transition-state theory on rev-vdW-DF2//r²SCAN+rVV10 run on bare Ru(0001), reaction C2H5S2* → C2H4 + HS* + S* at a full inhibitor layer of 1,2-ethanedithiol (bound by ethanedithiol → C2H5S2* + ½ H2; 3.2 per nm²), 1.57 nm² cell (remark: r2SCAN+rVV10 missed its lab check on layers' densities and losses; with estimated vibrations) finished: E_a(forward, 250 °C) in the Arrhenius rate law = 0.14 eV, 250 °C rate constant in the forward direction, as log10(k/s⁻¹) = 12.5, log10 of the forward rate per site in s⁻¹ at 250 °C, ignoring the reverse reaction = 12.4
transition-state theory on rev-vdW-DF2//r²SCAN+rVV10 run on bare Cu(110) slab, reaction C5H14NSi* → CH2* + C4H12NSi* at a full inhibitor layer of (dimethylamino)trimethylsilane (bound by SiMe3(NMe2) → SiC5H14N* + ½ H2; 1.9 per nm²), 1.08 nm² supercell (remark: r2SCAN+rVV10 missed its lab check on layers' densities and losses; the saddle may be that of another motion; with estimated vibrations) finished: E_a(forward, 250 °C) in the Arrhenius rate law = 1.33 eV, 250 °C rate constant in the forward direction, as log10(k/s⁻¹) = 0.7, log10 of the forward rate per site in s⁻¹ at 250 °C, ignoring the reverse reaction = 0.7
transition-state theory on rev-vdW-DF2//r²SCAN+rVV10 run on NiSi(010) (bare, space group Pnma, shortest axis b), reaction C4H9S* → C4H8 + SH* at a full inhibitor layer of butanethiol (bound by BuSH → C4H9S* + H*; 4.4 per nm²), 1.13 nm² supercell (remark: r2SCAN+rVV10 missed its lab check on layers' densities and losses; the slab has a lower form; with estimated vibrations) finished: E_a(forward, 250 °C) in the Arrhenius rate law = 1.32 eV, 250 °C rate constant in the forward direction, as log10(k/s⁻¹) = 0.8, log10 of the rate constant of the reverse reaction in s⁻¹ at 250 °C = 9.3, Arrhenius-form activation energy for release of the gaseous product from the surface at 250 °C = 0.44 eV, common logarithm of k_des in s⁻¹ for the volatile product at 250 °C = 12.8
transition-state theory on optB88-vdW//r²SCAN+rVV10 run on bare W(110) slab, reaction C3H4F3S* → C3H4F3* + S* at a full inhibitor layer of CF3C2H4SH (bound by CF3C2H4SH → C3H4SF3* + ½ H2; 6.1 per nm²), 1.48 nm² supercell (remark: r2SCAN+rVV10 missed its lab check on layers' densities and losses; the top and products are at different molecules of the layer; with estimated vibrations) finished: E_a(forward, 250 °C) in the Arrhenius rate law = 0.52 eV, 250 °C rate constant in the forward direction, as log10(k/s⁻¹) = 8.0, log10 of the forward rate per site in s⁻¹ at 250 °C, ignoring the reverse reaction = 8.0
transition-state theory on optB88-vdW//r²SCAN+rVV10 run on amorphous Al2O3 with 7.2 OH per nm², reaction C7H5O2* + H* → PhCOOH at a full inhibitor layer of benzoic acid (bound by PhCOOH + OH* → C7H5O2* + H2O; 4.5 per nm²), 1.11 nm² cell (remark: r2SCAN+rVV10 missed its lab check on layers' densities and losses; one patch of a glass that a learned potential made; the saddle may be that of another motion; the slab has a lower form) finished: E_a(forward, 250 °C) in the Arrhenius rate law = 1.19 eV, 250 °C rate constant in the forward direction, as log10(k/s⁻¹) = 2.0, log10 of the rate constant of the reverse reaction in s⁻¹ at 250 °C = 11.6
transition-state theory on r²SCAN+rVV10 run on clean TiN(100) surface, reaction 2 PC6H6O3* → PC6H6O2* + PC6H5O3* + HO* at a full inhibitor layer of phenylphosphonic acid (bound by PhPO3H2 → PC6H6O3* + ½ H2; 4.5 per nm²), 1.78 nm² supercell (remark: this method missed its lab check on layers' densities and losses; a higher saddle may lie on the way; other bonds change too; with estimated vibrations) finished: E_a(forward, 250 °C) in the Arrhenius rate law = 2.04 eV, log10 A_fwd (pre-exponential in s⁻¹, T = 250 °C) = 14.3, 250 °C rate constant in the forward direction, as log10(k/s⁻¹) = -5.3, log10 of the forward rate per site in s⁻¹ at 250 °C, ignoring the reverse reaction = -5.3
transition-state theory on rev-vdW-DF2//r²SCAN+rVV10 run on bare TiC(100), reaction C4H9S* → C4H8 + SH* at a full inhibitor layer of butanethiol (bound by BuSH → C4H9S* + H*; 2.5 per nm²), 1.21 nm² cell (remark: r2SCAN+rVV10 missed its lab check on layers' densities and losses) finished: E_a(forward, 250 °C) in the Arrhenius rate law = 1.20 eV, 250 °C rate constant in the forward direction, as log10(k/s⁻¹) = 3.0
transition-state theory on optB88-vdW//r²SCAN+rVV10 run on bare Pt(111), reaction C4H9S* → C4H9* + S* at a full inhibitor layer of butanethiol (bound by BuSH → C4H9S* + ½ H2; 5.4 per nm²), 1.67 nm² cell (remark: r2SCAN+rVV10 missed its lab check on layers' densities and losses; the reference surface relaxed to a lower form; with estimated vibrations) finished: E_a(forward, 250 °C) in the Arrhenius rate law = 0.74 eV, 250 °C rate constant in the forward direction, as log10(k/s⁻¹) = 5.8, log10 of the forward rate per site in s⁻¹ at 250 °C, ignoring the reverse reaction = 5.8
transition-state theory on rev-vdW-DF2//r²SCAN+rVV10 run on wurtzite CoO(0001) with 5.7 bridging OH per nm² (a model of cobalt's native oxide), reaction C4H9S* → C4H8 + SH* at a full inhibitor layer of butanethiol (bound by BuSH + OH* → C4H9S* + H2O; 5.7 per nm²), 1.40 nm² cell (remark: r2SCAN+rVV10 missed its lab check on layers' densities and losses; a lower path may exist; a structure isn't fully relaxed; this method nearly closes the oxide's gap) finished: E_a(forward, 250 °C) in the Arrhenius rate law = 1.76 eV, 250 °C rate constant in the forward direction, as log10(k/s⁻¹) = -3.2, log10 of the rate constant of the reverse reaction in s⁻¹ at 250 °C = 3.0
transition-state theory on rev-vdW-DF2//r²SCAN+rVV10 run on F-terminated amorphous HfO2 (6.7 F nm⁻²), reaction C4H9S* → C4H8 + S* + H* at a full inhibitor layer of butanethiol (bound by BuSH + F* → C4H9S* + HF; 4.2 per nm²), 1.19 nm² supercell (remark: r2SCAN+rVV10 missed its lab check on layers' densities and losses; one patch of a glass that a learned potential made; the slab has a lower form) finished: E_a(forward, 250 °C) in the Arrhenius rate law = 2.04 eV, 250 °C rate constant in the forward direction, as log10(k/s⁻¹) = -6.5, log10 of the rate constant of the reverse reaction in s⁻¹ at 250 °C = 2.6, Arrhenius-form activation energy for release of the gaseous product from the surface at 250 °C = 0.36 eV, common logarithm of k_des in s⁻¹ for the volatile product at 250 °C = 12.7
transition-state theory on optB88-vdW//r²SCAN+rVV10 run on amorphous SiO2 with 4.1 OH/nm², reaction C6H6O3P* + H* → PhPO3H2 at a full inhibitor layer of phenylphosphonic acid (bound by PhPO3H2 + OH* → PC6H6O3* + H2O; 3.4 per nm²), 1.45 nm² supercell (remark: r2SCAN+rVV10 missed its lab check on layers' densities and losses; one patch of a glass that a learned potential made; the saddle may be that of another motion; the slab has a lower form) finished: E_a(forward, 250 °C) in the Arrhenius rate law = 2.31 eV, 250 °C rate constant in the forward direction, as log10(k/s⁻¹) = -7.4, log10 of the rate constant of the reverse reaction in s⁻¹ at 250 °C = 10.7
transition-state theory on r²SCAN+rVV10 run on OH-terminated wurtzite ZnO(0001) with a bridging hydroxyl density of 5.6 nm⁻², reaction C3H9OSi* + H* → C3H10OSi at a full inhibitor layer of (dimethylamino)trimethylsilane (bound by SiMe3(NMe2) + H* → SiC3H9* + C2H7N; 2.8 per nm²), 1.44 nm² supercell (remark: this method missed its lab check on layers' densities and losses; the polar slab has an unscreened field; the saddle may be that of another motion) finished: E_a(forward, 250 °C) in the Arrhenius rate law = 1.58 eV, log10 A_fwd (pre-exponential in s⁻¹, T = 250 °C) = 13.2, 250 °C rate constant in the forward direction, as log10(k/s⁻¹) = -2.0, log10 of the rate constant of the reverse reaction in s⁻¹ at 250 °C = 9.5